compound & symmetry & case & functional & calculated E$_g$ [eV] \\
\hline
C18H14O2Se2 & P-1 & - & HSE06+D3(BJ) & 1.14 \\
Hf$_4$Ru$_3$Zn & #123 & P = 6 GPa & HSE06 & 0.00 \\
Ru5Ir & Amm2 & on the lattice of Fe5Ir & HSE06 & 0.00 \\
SrPbW$_2$O$_8$ & #82 & using the BaSrW$_2$O$_8$ cell parameters & HSE06 & 5.14 \\